First-principles data

| Crystal | System | Theory | Remark | Result |
|---|---|---|---|---|
| dissociation of adsorbed N₂H₄ into adsorbed NH₂NH and H on I-precovered Mo(110) (6.2 I atoms per nm²) | 1.12 nm² cell | RPBE//rev-vdW-DF2 | not checked against measurements | reaction energy at infinite separation of the adsorbed species -0.84 eV |
| reaction TiCp2* → Ti(Cp)* + (Cp)* on Si-terminated C49-TiSi2(021) (axes a < c < b) | - | r²SCAN+rVV10//rev-vdW-DF2 | this method puts whole depositions too far uphill; the surface itself rearranges | reaction energy at infinite separation of the adsorbed species -0.61 eV |
| N₂H₄* → NH₂NH* + H* on Ir(211) precovered with 1.8 CH₂CHCH₂/nm² | 1.09 nm² cell | r²SCAN+rVV10//rev-vdW-DF2 | not checked against measurements | reaction energy at infinite separation of the adsorbed species -0.78 eV |
| reaction NiCp(NO)* + H* → Ni(NO)* + CpH* on Al-terminated Ni2Al3(10-11) | - | optB88-vdW//rev-vdW-DF2 | this method puts whole depositions too far uphill; a ligand is bound by another atom than usual | reaction energy at infinite separation of the adsorbed species -0.45 eV |
| a-InGaZnO₄ | reaction Ga-O + HBr → Ga-Br + H-O of one molecule with one Ga-O bond, mean over 3 typical bonds | rev-vdW-DF2 on r²SCAN+rVV10 geometries | the same calculation in r2SCAN+rVV10 missed its lab check on reaction energies; a learned potential made the glass; the search is unsure in glasses with a metal; at some sites the attacked bond doesn't fully break; at some sites it includes a lasting rearrangement of the glass | E(product) − E(empty glass) − E(free molecule) 1.77 eV |
| reaction Cu(hfac)2* + H* → Cu(hfac)* + Hhfac* on Al/Cu-terminated η2-CuAl(001) (axes b < c < a) | Hhfac: hexafluoroacetylacetone (enol), hfac: hexafluoroacetylacetonate | RPBE//rev-vdW-DF2 | this method puts whole depositions too far uphill | reaction energy at infinite separation of the adsorbed species -0.93 eV |
| reaction Al(acac)(CH3)* → Al(CH3)* + acac* on Al/Cu-terminated θ-CuAl2(101) | acac: acetylacetonate | r²SCAN+rVV10//rev-vdW-DF2 | this method puts whole depositions too far uphill | reaction energy at infinite separation of the adsorbed species 0.76 eV |
| the reaction SiH3CH3* → CH3* + SiH3* on Ru/Si-terminated CsCl-type RuSi(110) precovered with 7.2 Cl per nm² | 0.97 nm² cell | optB88-vdW//rev-vdW-DF2 | not checked against measurements; the layer rearranges into a higher form than its reference, and a lower one may exist; the surface itself rearranges | reaction energy at infinite separation of the adsorbed species 0.42 eV |
| elementary step AlH(CH₃)₂* → Al(CH₃)₂* + H* on RuAl(100) (Al termination) with acac pre-adsorbed at 2.5 per nm² | 1.61 nm² cell, acac: acetylacetonate | r²SCAN+rVV10//rev-vdW-DF2 | this method puts whole depositions too far uphill | reaction energy at infinite separation of the adsorbed species 0.29 eV |
| amorphous SiO₂ surface with an OH density of 4.1 nm⁻² | etch step (*O)3Si(OH) + HF(g) → (*O)2SiF(OH) + *OH (HF breaking the Si-O back bond, with a neighbouring group of the surface as the proton's relay), at a site where one Si atom starts bonded to O at 1.60, O at 1.63, O at 1.64, O at 1.64 Å, 1.45 nm² cell | rev-vdW-DF2//r²SCAN+rVV10 | not checked against measurements; one patch of a glass that a learned potential made; one site of one small amorphous model; the surface is metastable, as it has a lower form | energy of reaction, separated reactants to product 0.18 eV; reaction energy from the separated reactants to the product, at the best site found -1.55 eV |
| elementary step SiCl₂N(C(CH₃)(NCH₃))(CH₃)* → Cl* + SiClN(C(CH₃)(NCH₃))(CH₃)* on Ni/Si-terminated NiSi(010), axis setting b < a < c | - | rev-vdW-DF2 | not checked against measurements | reaction energy at infinite separation of the adsorbed species -0.35 eV |
| Ge(100)-(2×1), with one H on each dimer atom | etch step (*Ge)Ge(OH)3 + H2O(g) → *GeH + Ge(OH)4(g) (H2O breaking the last Ge-Ge back bond; once the site has reacted with 2 H2O), 1.28 nm² cell | r²SCAN+rVV10 | not checked against measurements; may include the relief of strain in an etched pit | overall reaction energy (isolated reactants to isolated products) 0.28 eV; reaction energy from separated reactants to adsorbed products -0.26 eV; desorption energy of the gas-phase product 0.54 eV |